DFT results

Within MVS, Al2InScN4 (space group P2/m, no. 10) (remark: doubtful) is found to have a hole mass (harmonic mean over directions) of 0.584 m_e.
When Ar (solid, Fm-3m) at ambient pressure is measured, the density is 1.66 g/cm³ (solid state). Within HSE06+D3, argon (space group P63/mmc, no. 194) (at 3 GPa) is found to have a lattice constant a of 3.439 Å, a lattice constant c of 5.614 Å, a density of 2.308 g/cm³, a mean distance to the nearest neighbour of 3.438 Å and a mean distance from the Ar site to its 12 nearest neighbours of 3.438 Å.